Computed values

H-terminated Si(100)-(2×1) (one H per dimer atom), S atom (in O2S; bonded to 2 O, and to Si of the surface) of reacted SO2 (inserted into a surface Si-Si bond), 0.85 nm⁻² coverage by r2SCAN ΔSCF on r2SCAN+rVV10 geometries (remark: its lab check passed, but had no case like this; other products may be lower; less sure, as electrons probably drifted into a level that the hole pulls down) -> binding energy E$_{b}$ of the sulfur 2p3/2 level with respect to the vacuum level of the surface without adsorbates (calibrated to one measured line) 170.00 eV
Ge(100)-(2×1) with one SH and one H coadsorbed on each dimer in a non-alternating arrangement along the row, surface S atom (bonded to H and Ge; 0.1 Å below the surface's top heavy atom; one of 4 alike) by HSE06 ΔSCF on r2SCAN+rVV10 geometries (remark: its lab check passed, but had no case like this) -> E$_{B}$(S 2p3/2) (E$_{vac}$ = 0, calibrated to one experimental line) 167.14 eV
adsorbate-free Mo(110), S atom (in C4H4S; bonded to C, and to 2 Mo of the surface) of reacted thiophene (rearranged), 0.89 nm⁻² coverage by PBEsol ΔSCF on r2SCAN+rVV10 geometries (remark: its lab check passed, but had no case like this; other products may be lower) -> BE(S 2p3/2) relative to the Fermi edge with single-line experimental calibration 162.47 eV
bare α-Al2O3(0001), S atom (bonded to 2 C) of intact adsorbed thiophene, coverage 0.73 per nm² by HSE06 ΔSCF on r2SCAN+rVV10 geometries (remark: its lab check passed, but had no case like this) -> binding energy E$_{b}$ of the sulfur 2p3/2 level with respect to the vacuum level of the surface without adsorbates (calibrated to one measured line) 170.00 eV